DFT results

* alpha-Al2O3 [R-3c], Ca on Al's site next to Mg on Al's site, charge -1, spin 1/2, about C1 symmetry, nucleus: Al with 6 O at 1.85 to 1.98 Å, 2.8 Å from the atom with the most spin: PBEsol on HSE06 geometries quadrupole coupling eQVzz/h of ²⁷Al -2.33 MHz, net spin on the atom (in its Voronoi cell) -0.003 electrons